Computed values

[PBE0-D3(BJ)//ωB97X-D3(BJ)] the gas-phase dissociative electron attachment e⁻ + SeHF → SeF⁻ + H (remark: not checked against measurements): Eth (thermochemical, 0 K) = 0.82 eV
[rev-vdW-DF2] SiFI2 adsorbed on Si-terminated CoSi2(111): minimum adsorbate–surface Si–Co distance = 2.23 Å, minimum Si-Si bond length between adsorbate and surface = 2.85 Å, minimum adsorbate–surface I–Si distance = 3.06 Å, d(F–Si) in the adsorbate = 1.63 Å, longest intra-adsorbate Si-I bond length = 2.58 Å
[DD-PBE0 on HSE06 geometries] 4H-silicon carbide, nearest-neighbor O_C–B_Si pair, 4H host, C-sublattice h site and Si-sublattice k site, 0 charge state, spin-1/2, near-Cs symmetry: total net spin on boron atoms = 0.25 electrons, total net spin on carbon atoms = 0.21 electrons, total net spin on oxygen atoms = 0.03 electrons, total net spin on silicon atoms = 0.51 electrons
[HSE06 on r2SCAN+rVV10 geometries] m-phase ZrO₂ (P21/c), V dopant at 12.5% of cation sites, compensating cation vacancies at 3.12% of cation sites, 0 GPa, Zr₂₇V₄O₆₄ quasirandom supercell, single configuration (remark: not checked against measurements): highest occupied level relative to that of the polar Pca2_1 phase, aligned at the anions = -0.05 eV, conduction-band offset relative to the polar Pca21 phase (anion-aligned) = 0.03 eV
[PBE0-D3(BJ) on r2SCAN+rVV10 geometries] Si₄O₅N₂ with an amorphous structure, reaction Si-N + HF → Si-F + H-N of one molecule with one Si-N bond, at the bond with the most stable TS found (remark: barely checked against measurements; a learned potential made the glass; probably about 0.2 eV too low, to judge by coupled cluster on molecules; the attacked bond doesn't fully break): Ea (from the molecule's lowest state next to the bond) = 0.31 eV
[scalar-relativistic PBE0] isolated system of one neutral iron atom and one neutral krypton atom, ΔE = E_pair − ΣE_atom, lowest electronic state identified (remark: not checked against measurements): interaction potential at an internuclear distance of 0.6 Å = 858.6 eV, interaction potential at an internuclear distance of 0.7 Å = 505.3 eV, interaction potential at an internuclear distance of 0.8 Å = 301.2 eV, interaction potential at an internuclear distance of 0.9 Å = 180.7 eV, interaction potential at an internuclear distance of 1 Å = 113.5 eV, interaction potential at an internuclear distance of 1.1 Å = 72.52 eV
[rev-vdW-DF2] the reaction B2* → 2 B* on Al-terminated RuAl(100) (remark: not checked against measurements): energy change of the surface reaction, each species adsorbed on its own = 1.36 eV
[DFT (r2SCAN)] amorphous phase of InGaZnO₄ (270 K/ps quench), O atom (of a hydroxyl; neighbours Ga at 2.00 Å (which has 4 O), Zn at 2.04 Å (4 O), Zn at 2.10 Å (4 O); H at 0.983 Å; 0.98 Å from the defect) at interstitial H (charge +1; as a hydroxyl; nearest metals Ga at 2.4 Å, Zn at 2.4 Å, Zn at 2.6 Å, Zn at 2.9 Å and Zn at 3.2 Å) (remark: not checked against measurements; a learned potential made the glass; without the cell's charged background, about 0.2 eV higher per unit of positive charge; with the core hole its sign may differ): ΔEB(O 1s, initial state) with respect to the pristine-film O average = 1.28 eV, initial-state O 1s core-level binding energy shift relative to the same atom in the defect-free structure = 1.82 eV
[PBEsol on HSE06 geometries] Si2N2O [Cmc21], Cu on Si's site, charge -2, spin 1/2, about C1 symmetry, nucleus: Cu with 1 O at 1.85 Å and 3 N at 1.89 to 2.02 Å, part of the defect and with the most spin (remark: not checked against measurements): nuclear quadrupole coupling constant e²qQ/h of ⁶³Cu = 75.2 MHz
[rev-vdW-DF2] H adsorbed on the Si-terminated (112) surface of tetragonal MoSi₂ with 8.1 preadsorbed Cl atoms per nm², lateral cell area: 1.24 nm² (remark: the surface itself rearranges; the layer has a lower arrangement that the search missed; may include a further rebuilding of the surface): net Bader charge of the adsorbate = -0.35 e, Δφ on adsorption = -0.04 eV, highest harmonic vibrational frequency of the adsorbate = 1724 1/cm
[DD-RSH-CAM] GaAl7N8 [Cm], interstitial Ta, an ordered alloy (remark: a lower state may be missing; this method missed its lab check on levels): full width at half maximum of the emission band at room temperature for hole capture at charge +2 = 0.58 eV
[HISS] interstitial C near the interface of SiO₂ on the polar faces of 4H-SiC, 0.9 Å into the amorphous SiO2 from interface 1, the Si face, (0001), of 4H-SiC against SiO2, bonded to 1 C + 1 O + 1 Si at charge +2, bonded to 1 C + 2 Si at charge -2, Fermi level at the VBM of 4H-SiC, against graphite (remark: one site in one model; not checked against measurements): defect formation energy in charge state +1 = -0.47 eV
[HSE06 band edges on the r2SCAN+rVV10 line-up] orthorhombic (Pca2_1) Hf₀.₅Zr₀.₅O₂(111) ferroelectric capacitor with Ru(0001) electrodes at zero bias, 6 cation planes thick, ordered alloy, hcp Ru strained to fit the film, abrupt single-domain model, polarization counted from cubic fluorite, with La in place of all the outermost cations and 1/2 O removed for each outermost cation at its top interface, polarized toward the top interface (remark: this method missed its lab check): Schottky barrier for electrons ΦBn (P away from the contact) = 2.17 eV, Φn (P pointing toward the interface) = 2.62 eV, depth of the valence-band maximum below the electrode Fermi level (P away from the interface) = 3.50 eV, φBp at the interface where P points from the film into the electrode = 3.06 eV
[rev-vdW-DF2//r2SCAN+rVV10] clean molybdenum (110) surface, inhibitor layer of benzenethiol (bound by PhSH → C6H5* + S* + ½ H2), slab cell with a surface area of 1.54 nm² (remark: r2SCAN+rVV10 missed its lab check on layers' densities and losses; the first product reacted further; this form may be reached only by further steps): areal density at saturation (limit: no sites left, or further molecules bound more than 2.0 eV less strongly than the first) = 2.0 molecules per nm²
[PBE0-D3(BJ)//ωB97X-D3(BJ)] the gas-phase protolysis SiH2Cl2 + (CH3)2NNH2 → SiHCl2NHN(CH3)2 + H2 (remark: the same calculation in ωB97M-V missed its lab check on activation energies): enthalpy of activation at 298 K (singlet pathway, from separated reactants) = 123.5 kJ mol⁻¹
[ωB97M-V//ωB97X-D3(BJ)] the gas-phase dissociation PH2(NEt2)⁺ → PH2⁺ + NEt2 (remark: not checked against measurements): fragmentation energy at 0 K = 4.82 eV
[DFT (r2SCAN)] α-Al2O3 [R-3c], Ag migration by the interstitial mechanism, path: the lowest for long-range travel, charge +2 (remark: a rival form or path lies close; not checked against measurements): migration volume ΔVm = ∂Em/∂P = 4.9 Å³
[DFT-PBEsol] Ruddlesden-Popper Sr2TiO4, (001) film clamped to the lattice of SrRuO3, space group I4/mmm (remark: not checked against measurements): softest optical mode frequency at Γ (28 atoms per cell, LO-TO splitting not included) = 62 1/cm, highest optical phonon frequency at q = 0 (28-atom cell, no non-analytical correction) = 792 1/cm
[r2SCAN+rVV10] N atom occupying the B lattice site of a freestanding h-BN single layer (remark: not checked against measurements): charge-neutral formation energy with respect to N₂ gas and α-boron = 6.72 eV, defect formation energy in the neutral charge state, B-rich limit = 9.41 eV, defect formation energy in the neutral charge state, N-rich limit = 4.04 eV
[DFT (r2SCAN)] Ga,Ta-codoped polar orthorhombic HfO₂ (Pca2₁) with 12.5% Ga and 12.5% Ta on the cation sites, 0 GPa, Hf₂₄Ga₄Ta₄O₆₄ quasirandom supercell, single configuration (remark: not checked against measurements; the polar phase is strongly distorted): mean electronic dielectric constant = 4.70
[HSE06 on r2SCAN+rVV10 geometries] Y-substituted polar orthorhombic HfO₂ with Y on 6.25% of cation sites and 1.56% of the O sites vacant to compensate it, 0 GPa, Hf₃₀Y₂O₆₃ quasirandom supercell, single configuration (remark: not checked against measurements): calculated electronic band gap (counting any defect levels) = 4.94 eV
[ωB97M-V//r2SCAN+rVV10] bare α-MoO3(010), ligand transfer O* + SF4 → O-SF3* + F*, which hands F to a top Mo atom (originally bonded to 6 O), 1.29 nm² cell (remark: not checked against measurements; the slab may be too thin): adsorption energy before reaction (negative if bound) = -0.35 eV, reaction energy from the separated reactants to the product = 0.55 eV, reaction energy from the separated reactants to the product, at the best site found = 0.38 eV
[B2GP-PLYP-D3(BJ)//ωB97X-D3(BJ)] gas-phase dissociative electron attachment e⁻ + HfCp2H → HfCp2⁻ + H (remark: not checked against measurements): Eth (thermochemical, 0 K) = 3.14 eV
[r2SCAN+rVV10] adsorbate-free Ta(110), surface Ta atom (bonded to 10 Ta, and to 2 Cl and Al of the adsorbate; 0.2 Å above the adsorbate-free surface's top heavy atom) beside reacted AlCl3 (split into Al (on Ta) and 3 × Cl (on Ta)), coverage 0.81 × 10¹⁴ cm⁻² (remark: other products may be lower): smallest bonded Ta–Ta distance = 2.87 Å, d_max(Ta–Ta) = 3.44 Å, Ta–Cl bond length to the adsorbate = 2.63 Å, Ta–Al bond length to the adsorbate = 3.03 Å